{"formula": "polar o-phase (Pca21) Hf0.5Zr0.5O2 (111) film with 6 layers of metal ions and vacuum on both sides", "case": "polar axis c, Hf and Zr in alternate planes, with 1 × (OH⁻ added on the positive face and H⁺ added on the negative face), doped with 2 Gd for Hf and 1 O vacancy per 45 Å² cell, dopants in the outermost cation layer at the polarization's positive face", "xc": "PBEsol on r2SCAN+rVV10 geometries", "remark": "the same calculation in r2SCAN+rVV10 missed its lab check; includes a lasting rearrangement of the host; the doped film is only metastable with the dopants in the middle", "E_seg relative to the slab center (negative favors segregation) [eV per Gd]": -1.065}